Task: estimate the r²SCAN+rVV10 on rev-vdW-DF2 geometries result for an ordered monolayer of the thiol C11H24OS (R-SH → RS* + ½ H2, R = 11-hydroxyundecyl) on clean Ir(111) (remark: this kind of calculation missed its lab check).
Answer: packing density with the lowest energy per molecule (out of 3.93, 4.49 and 5.24) 3.93 molecules/nm²

Task: estimate the ωB97X-D3(BJ) result for the gas-phase oxidative addition TaHCp2 + CH4 → TaH2(CH3)Cp2.
Answer: Hirshfeld charge on the Ta in the first reactant 0.24 e, C-H distance (reacting bond in the second reactant) 1.10 Å, C-H Mayer bond order (reacting bond in the second reactant) 1.00 and Hirshfeld charge on the C in the second reactant -0.17 e

Task: estimate the DFT-HSE06 result for interstitial O near the Si(001)/HfSiO4 interface (0.5 Å into the Si from interface 2, the lower (001) face of Si against HfSiO4, bonded to 3 Si at charge +2, bonded to 2 Si at charge -2) (remark: one site in one model; one charge is only metastable; not converged with the cell's size; its depth differs with its charge; this method missed its lab check).
Answer: transition level above valence band of Si (+2/0) -1.12 eV, transition level below conduction band of Si (+2/0) 2.24 eV, transition level above valence band of amorphous HfSiO4 (+2/0) 2.22 eV, transition level below conduction band of amorphous HfSiO4 (+2/0) 3.68 eV, transition level above valence band of Si (+1/0) -2.46 eV and transition level below conduction band of Si (+1/0) 3.59 eV

Task: estimate the r²SCAN on HSE06 geometries result for Au_Ti in antiferrodistortive SrTiO3 (charge 0, spin 1/2, about C1 symmetry, nucleus: O with 1 Ti at 1.95 Å, 1 Au at 1.99 Å and 3 Sr at 2.63 to 2.81 Å, 1.99 Å from the atom with the most spin) (remark: this charge is never the stable one; some of the distortion may be the host's own; in a test radical the isotropic part was over 25% off the all-electron value).
Answer: isotropic ¹⁷O hyperfine coupling a -15.1 MHz and axial ¹⁷O hyperfine coupling b (A∥ = a + 2b) -4.47 MHz

Task: estimate the r²SCAN+rVV10 result for a shorted capacitor of wurtzite Al0.67Sc0.33N (0001) between Ti-ended TiN(111) electrodes (8 cation planes thick, ordered alloy with zigzag chains of the rarer cation, rock-salt TiN strained to fit the film, single domain, with 1/3 O added for each outermost cation at its top interface) (remark: not checked against measurements; the electrode is strained by up to 5.6%; an interface reacted).
Answer: energy difference between the polarities (polarized up minus down) -0.52 J/m²

Task: estimate the DFT-PBEsol result for the band of the antisymmetric Si-O stretch of O bonded to two Si (one mode per cell) at the reacting site after the step O-SiMe3* + SiH2(NEt2)2 → O-SiH2(NEt2)* + SiMe3(NEt2) (earlier: SiMe3(NMe2) binds at O-H and loses NMe2 as HNMe2) on α-cristobalite SiO2(101) surface with 4.9 single silanol groups per nm² (1.6 nm² cell) (remark: the product may have lower forms).
Answer: mean length of the stretching bonds 1.627 Å

Q: What does r²SCAN-D4/SMD//B3LYP-D4 give for the aqueous cleavage of the Si-Si bond of SiH(OSiH3)2-SiH3 (a cluster model of silicon's native oxide) by OH⁻ with N(CH3)4⁺ (3 further explicit waters, etchant at 1 mol/L, its parts already together, associative path) (remark: this method missed its lab check)?
A: The Gibbs energy of the product complex relative to the separated reactants (25 °C) is -126.0 kJ/mol.

Task: estimate the HSE06-D3(BJ)//r²SCAN+rVV10 with a ωB97M-V cluster correction result for the reaction CH4(g) + H* → CH3* + H2(g) (exchange with a surface group; the two bonds swap partners) at a surface Si atom on hydrogen-terminated 4H-SiC(11-20) surface (1.07 nm² cell) (remark: not checked against measurements).
Answer: adsorption energy before reaction (negative if bound) -0.15 eV, reaction energy (from the separated reactants to the separated products) 0.28 eV, reaction energy (from the separated reactants to the adsorbed products, before desorption) 0.22 eV and desorption energy of the gaseous product 0.06 eV

Task: estimate the RPBE result for a single Ag atom adsorbed at the B step edge (triangular microfacet) of Hf(0001).
Answer: energy at the step's foot relative to the terrace -0.158 eV

Q: What does rev-vdW-DF2 give for the elementary step CHCHCCHC* + * → CHCHCCH* + C* on Rh(100) (remark: not checked against measurements)?
A: The reaction energy (each species adsorbed separately) is -0.91 eV.

Task: estimate the ωB97M-V/SMD//B3LYP-D4 result for the wet-etch step in which aqueous HF2⁻ and NH4⁺ together break the Hf-O bond of the HfO2 model Hf(OH)3-OHf(OH)3 (3 further explicit waters, etchant at 1 mol/L, its parts already together, a path on which the metal first binds the new group) (remark: this method missed its lab check; includes the metal's uptake of water; the metal may hold too few waters; forms with a further bridge, which can be much lower, were left out).
Answer: electronic energy of the first intermediate relative to the separated reactants (with the bond whole and a new group other than water on the metal) -242.6 kJ/mol, electronic energy of the second transition state relative to the separated reactants (Hf-F forms) -218.4 kJ/mol, electronic energy of the second intermediate relative to the separated reactants (with the bond whole and a new group other than water on the metal) -267.4 kJ/mol, electronic energy of the third transition state relative to the separated reactants (Hf-O breaks) -224.9 kJ/mol and electronic energy of the product complex relative to the separated reactants -244.1 kJ/mol

Task: estimate the DD-PBE0 on HSE06 geometries result for a C_Al-La_Al pair in sapphire (Al2O3) (charge -2, spin 1/2, about C1 symmetry, nucleus: Al with 3 O at 1.80 to 1.88 Å and 1 C at 2.11 Å, 2.11 Å from the atom with the most spin) (remark: the isotropic part lacks core polarization).
Answer: isotropic ²⁷Al hyperfine coupling a 25.4 MHz and axial ²⁷Al hyperfine coupling b (A∥ = a + 2b) 3.84 MHz